{"formula": "ScCu2GaO4", "sg": "P-3m1", "case": "at 6 GPa", "xc": "r²SCAN", "V/N [Å³/atom]": 11.4}